Computed values

compound, space group, case, method, remark, result, expt.
PtPd2Rh4, R-3m, -, DFT (r2SCAN), the magnetic order is undecided, largest atomic moment 0.11 μB; magnetisation 0.07 T; size of the spin polarisation at Fermi level 5 %; lead of parallel spins over the best other order 0.0 meV per magnetic atom, -
Al2CsSbTe2, P-4m2, (0 0 1) face, r²SCAN+rVV10, -, ionization energy 1.76 eV, -
Y4Te3S3, R3m, -, HSE06+D3, -, calculated least direct gap 1.51 eV; calculated band gap with spin-orbit coupling 0.65 eV; density 5.08 g/cm³; energy above competing phases 176 meV/atom, -
GaCuGeSiP4, I-4, -, r²SCAN+rVV10, -, formation energy -0.30 eV per atom, -
Zn5Te4Se, P3m1, "neutral missing Zn atom (v_Zn), Zn-rich", r²SCAN+rVV10, -, formation energy 2.24 eV, -
AuPr18Cs17S36, P3m1, -, HSEsol, -, volume 30.8 Å³ per atom, -
tungsten trioxide (WO3), P4_12_12, -, r²SCAN+U, -, formation energy -2.17 eV per atom, "WO3 (P21/c): formation enthalpy = -201.45 kcal/mol (298 K, yellow form)"
Al2K2Sb2O9, P-3c1, -, DFT (r2SCAN), -, formation energy -2.10 eV per atom, -
Ti2TaO6, P42/mnm, -, DFT (r2SCAN), -, shear modulus 111 GPa; Young's modulus 288 GPa, -
SnGe2Si, Pc, -, DFT (r2SCAN), with spin-orbit coupling, energy above competing phases 41 meV/atom, -
SrNdGaO4, Cmcm, -, rev-vdW-DF2, -, density 6.60 g/cm³; energy above competing phases 28 meV/atom, -
Al8Ba2S13, Pm, -, DFT (r2SCAN), -, formation energy -1.46 eV per atom, -